DFT results

Pd3In2S2 in R-3m, #166
functional: vdW-DF3-opt1
calculated E_gap: 0.0 eV

AgLaY in Cmcm, #63, lattice fixed to that of MgLaY
functional: HSE03+SOC
calculated E_gap: 0.0 eV

In2AlN3 in Fmm2, #42
functional: HSE06
calculated E_gap: 1.8 eV

In4Al2AsSb5 in P3m1
functional: HSE06
calculated E_gap: 0.3 eV

La2ZnSi in Pmc21
functional: HSE06
calculated E_gap: 0.0 eV

Ba2CaSe3 in P-3m1, #164
functional: DD-RSH-CAM
calculated E_gap: 3.2 eV

Mo4CuGa in I422, #97
functional: TPSS
calculated E_gap: 0.0 eV

LaCoH6 in R-3m, #166
functional: r2SCAN0
calculated E_gap: 4.2 eV